Q: What does HSE06-D3(BJ)//r2SCAN+rVV10 give for the reaction Ru(EtCp)2 → Ru(EtCp)* + EtCp* (Ru(EtCp)2 = bis(ethylcyclopentadienyl)ruthenium) on amino-functionalized HfO2(001) (monoclinic phase, μ-NH2 coverage 3.8/nm², μ-OH coverage 3.8/nm²) (surface cell area 1.06 nm²) (remark: r2SCAN+rVV10 missed its lab check on barriers; a lower path may exist; crowded by its periodic images; the slab has a lower form)?
A: The activation barrier from the adsorbed state is 3.33 eV and the E_TS − E(separated reactants) is 2.13 eV.

Q: What does HSE06-D3(BJ)//r2SCAN+rVV10 give for the reaction O-[C10H23Si]* + MoO2Cl2 → O-MoOCl2(O[C10H23Si])* at a full inhibitor layer of (dimethylamino)dimethyl(octyl)silane (bound by SiMe2(nOct)(NMe2) + H* → SiC10H23* + C2H7N; 2.8 per nm²) on amorphous SiO2 with 4.1 OH per 100 Å² of surface (surface cell area 1.45 nm²) (remark: not checked against measurements; an unconfirmed saddle; one patch of a glass that a learned potential made; the slab has a lower form)?
A: The E_TS − E(separated reactants) is 1.43 eV and the activation barrier from the adsorbed state is 2.23 eV.

Task: estimate the transition-state theory on optB88-vdW//r2SCAN+rVV10 result for the reaction MoO2Cl2 → MoO2Cl2* (between the inhibitors) at a full inhibitor layer of 2,2,6,6-tetramethyl-3,5-heptanedione (enol) (bound by Hthd → C11H19O2* + ½ H2; 1.7 per nm²) on pristine TiN(100) (supercell area 1.78 nm², p_gas = 10 Pa) (remark: not checked against measurements; from a constrained structure, not a true saddle; its electronic state is in doubt; the adsorbed precursor is ionized, so this holds only at about one per cell; the top may be a constrained point on the way into the layer; with estimated vibrations).
Answer: log10 of the site-normalized net reaction rate in s⁻¹ at 250 °C, with competing channels neglected 4.2, log10 of the site-normalized net reaction rate in s⁻¹ at 400 °C, with competing channels neglected 4.2 and log10 of the site-normalized net reaction rate in s⁻¹ at 550 °C, with competing channels neglected 4.1

Task: estimate the transition-state theory on r2SCAN+rVV10 result for the reaction [C4H9S]* + TiI4 → I* + [C4H9S]TiI3 at a full inhibitor layer of butanethiol (bound by BuSH → C4H9S* + ½ H2; 6.1 per nm²), less one molecule per cell, on bare Cu(111) (1.48 nm² cell, gas at 10 Pa) (remark: not checked against measurements; from a constrained structure, not a true saddle; the separated products may be too high; the top may be a constrained point on the way into the layer; with estimated vibrations).
Answer: log10 of the site-normalized net reaction rate in s⁻¹ at 250 °C, with competing channels neglected -7.4, log10 of the site-normalized net reaction rate in s⁻¹ at 400 °C, with competing channels neglected -5.9 and log10 of the site-normalized net reaction rate in s⁻¹ at 550 °C, with competing channels neglected -4.9

Q: What does transition-state theory on r2SCAN+rVV10 give for HfCl4 adsorbed on a full inhibitor layer of (dimethylamino)trimethylsilane (bound by SiMe3(NMe2) → SiC3H9* + C2H6N*; 1.2 per nm²) on W(110), with half a layer of O in threefold hollows (2×1) (1.70 nm² cell) (remark: not checked against measurements; with estimated vibrations)?
A: The k_B T² d ln k_des/dT for molecular desorption at 250 °C is 1.66 eV, the log10(ν_des / s⁻¹) for desorption of the intact molecule at 250 °C is 17.2, the log10(k_des/s⁻¹) for molecular desorption at 150 °C is -2.5, the log10(k_des/s⁻¹) for molecular desorption at 250 °C is 1.3 and the log10(k_des/s⁻¹) for molecular desorption at 350 °C is 3.8.

Task: estimate the transition-state theory on r2SCAN+rVV10 result for bis(ethylcyclopentadienyl)ruthenium adsorbed on Co(0001), with a full layer of H in fcc hollows (0.84 nm² cell) (remark: not checked against measurements; another reaction may be faster; crowded by its periodic images).
Answer: k_B T² d ln k_des/dT for molecular desorption at 250 °C 0.88 eV, log10(ν_des / s⁻¹) for desorption of the intact molecule at 250 °C 17.1, log10(k_des/s⁻¹) for molecular desorption at 150 °C 6.6, log10(k_des/s⁻¹) for molecular desorption at 250 °C 8.6, log10(k_des/s⁻¹) for molecular desorption at 350 °C 10.0 and log10(k_des/s⁻¹) for molecular desorption at 450 °C 10.9

Q: What does transition-state theory on rev-vdW-DF2//r2SCAN+rVV10 give for the reaction C2H3O2* + H2 → AcOH + H* at a full inhibitor layer of acetic acid (bound by AcOH + OH* → C2H3O2* + H2O; 4.1 per nm²) on amorphous MoO3 with 4.1 OH per nm² (a model of molybdenum's native oxide) (1.46 nm² cell, gas at 10 Pa) (remark: r2SCAN+rVV10 missed its lab check on layers' densities and losses; an upper limit; from a constrained structure, not a true saddle; one patch of a glass that a learned potential made; the reference surface relaxed to a lower form; with estimated vibrations)?
A: The Arrhenius activation energy E_a with the adsorbed state as initial state, T = 250 °C is 1.49 eV, the log10 of the rate constant from the adsorbed state in s⁻¹ at 250 °C is -2.7 and the base-10 logarithm of the reactive sticking coefficient, 250 °C is -15.6.

Task: estimate the rev-vdW-DF2//r2SCAN+rVV10 result for the reaction Hf(NEtMe)4 → C12H31HfN4* + H* (by C-H scission; Hf(NEtMe)4 = tetrakis(ethylmethylamido)hafnium) on clean NiSi(010) (Pnma setting, b the shortest axis) (surface cell area 2.26 nm²) (remark: r2SCAN+rVV10 missed its lab check on barriers; the slab has a lower form).
Answer: activation barrier from the adsorbed state 1.01 eV and E_TS − E(separated reactants) -1.52 eV

Q: What does transition-state theory on optB88-vdW//r2SCAN+rVV10 give for the reaction Ru(tmm)(CO)3 → Ru(tmm)(CO)2* + CO (Ru(tmm)(CO)3 = tricarbonyl(trimethylenemethane)ruthenium) at a full inhibitor layer of aniline (bound by aniline → aniline*; 0.9 per nm²) on amorphous Al2O3 surface with 7.2 F atoms per nm² (supercell area 1.11 nm², p_gas = 10 Pa) (remark: not checked against measurements; an unconfirmed saddle; one patch of a glass that a learned potential made; the slab has a lower form; with estimated vibrations)?
A: The Arrhenius activation energy E_a with the adsorbed state as initial state, T = 250 °C is 1.78 eV, the log10 of the rate constant from the adsorbed state in s⁻¹ at 250 °C is -4.4, the log10 of the reverse rate constant in s⁻¹ at 250 °C is 10.3 and the base-10 logarithm of the reactive sticking coefficient, 250 °C is -14.6.

Task: estimate the transition-state theory on HSE06-D3(BJ)//r2SCAN+rVV10 result for the reaction O-[C3H9Si]* + Hf(NMe2)4 → O-Hf(NMe2)3* + [C3H9Si]NMe2 (Hf(NMe2)4 = tetrakis(dimethylamido)hafnium) at a full inhibitor layer of (dimethylamino)trimethylsilane (bound by SiMe3(NMe2) + H* → SiC3H9* + C2H7N; 2.5 per nm²) on amorphous Si2N2O slab bearing NH2 (1.7 nm⁻²), OH (3.4 nm⁻²) and NH (3.4 nm⁻²) (supercell area 1.18 nm², p_gas = 10 Pa) (remark: not checked against measurements; an unconfirmed saddle; its edge-sharing tetrahedra may be unusually reactive; one patch of a glass that a learned potential made; the slab has a lower form; with estimated vibrations).
Answer: log10 of the site-normalized net reaction rate in s⁻¹ at 150 °C, with competing channels neglected -35.5, log10 of the site-normalized net reaction rate in s⁻¹ at 250 °C, with competing channels neglected -30.5 and log10 of the site-normalized net reaction rate in s⁻¹ at 350 °C, with competing channels neglected -27.0

Task: estimate the transition-state theory on r2SCAN+rVV10 result for the reaction MoCl5 → MoCl4* + Cl* at a full inhibitor layer of benzoic acid (bound by PhCOOH → C7H5O2* + ½ H2; 2.0 per nm²) on Mo(110) (clean surface) (supercell area 1.54 nm², p_gas = 10 Pa) (remark: not checked against measurements; the product can fall back, so it assumes a further step that takes 1 s; with estimated vibrations).
Answer: log10 of the site-normalized net reaction rate in s⁻¹ at 250 °C, with competing channels neglected -5.2, log10 of the site-normalized net reaction rate in s⁻¹ at 400 °C, with competing channels neglected -4.0 and log10 of the site-normalized net reaction rate in s⁻¹ at 550 °C, with competing channels neglected -3.5

Task: estimate the RPBE//r2SCAN+rVV10 result for the reaction C2H5S* → C2H5* + S* at a full inhibitor layer of diethyl disulfide (bound by Et2S2 → 2 C2H5S*; 2.5 per nm²) on Ru(0001) (clean surface) (surface cell area 1.57 nm²) (remark: r2SCAN+rVV10 missed its lab check on layers' densities and losses).
Answer: activation energy E_a 0.60 eV

Task: estimate the transition-state theory on r2SCAN+rVV10 result for the reaction MoF6 → MoF6* (in which the surface's Si-Ge bond parts) on Si0.5Ge0.5(100) with OH on each dimer's Si and H on its Ge, on alternate sides of the row (supercell area 1.22 nm², p_gas = 10 Pa) (remark: this method missed its lab check on sticking probabilities; a spin crossing wasn't calculated; an electron probably moves on adsorption; its electronic state is in doubt; one random arrangement of the alloy; other bonds change too; the path was followed in a higher electronic state; with estimated vibrations).
Answer: log10 of the site-normalized net reaction rate in s⁻¹ at 150 °C, with competing channels neglected 4.1, log10 of the site-normalized net reaction rate in s⁻¹ at 250 °C, with competing channels neglected 3.8, log10 of the site-normalized net reaction rate in s⁻¹ at 350 °C, with competing channels neglected 3.3 and log10 of the site-normalized net reaction rate in s⁻¹ at 450 °C, with competing channels neglected 2.6

Task: estimate the optB88-vdW//r2SCAN+rVV10 result for the reaction Ru(EtCp)* + H2 → RuH(EtCp)* + H* (with that H on an atom that held the fragment) on amorphous Si3N4 with 4.3 NH2 and 4.3 NH per nm², carrying the product of N-H* + Ru(EtCp)(NC4H4) → N-Ru(EtCp)* + pyrrole (surface cell area 1.16 nm²) (remark: not checked against measurements; its edge-sharing tetrahedra may be unusually reactive; one patch of a glass that a learned potential made; the precursor's own reaction is doubtful; the slab has a lower form).
Answer: adsorbed-product state energy with respect to the isolated reactants -0.14 eV

Task: estimate the transition-state theory on optB88-vdW//r2SCAN+rVV10 result for the reaction Si(nPr)(OMe)3 → Si(nPr)(OMe)2* + OMe* (with one of the surface's OH pulled off it and onto the Si in the product's settled form, so that the unit has no bond to the surface; Si(nPr)(OMe)3 = trimethoxy(propyl)silane) on Cu2O(100) with 5.6 bridging OH per nm² (a model of copper's native oxide) (1.43 nm² cell, gas at 10 Pa) (remark: r2SCAN+rVV10 missed its lab check on sticking probabilities; a lower path may exist; with estimated vibrations).
Answer: log10 of the rate constant from the adsorbed state in s⁻¹ at 250 °C -0.7

Task: estimate the transition-state theory on r2SCAN+rVV10 result for the reaction Ru(EtCp)2 → C14H17Ru* + H* (by C-H scission, and then H2O leaves to the gas; Ru(EtCp)2 = bis(ethylcyclopentadienyl)ruthenium) at a full inhibitor layer of (dimethylamino)trimethylsilane (bound by SiMe3(NMe2) + H* → SiC3H9* + C2H7N; 2.8 per nm²) on (0001) surface of wurtzite CoO bearing 5.7 bridging OH groups per square nanometre, representing cobalt native oxide (supercell area 1.40 nm², p_gas = 10 Pa) (remark: not checked against measurements; from a constrained structure, not a true saddle; the highest top is that of the by-product's leaving; the true top may be higher; with estimated vibrations).
Answer: Arrhenius activation energy E_a with the adsorbed state as initial state, T = 250 °C 2.85 eV, log10 of the forward prefactor in s⁻¹ at 250 °C, with the adsorbed state as the initial state 13.2, log10 of the rate constant from the adsorbed state in s⁻¹ at 250 °C -14.3 and base-10 logarithm of the reactive sticking coefficient, 250 °C -27.9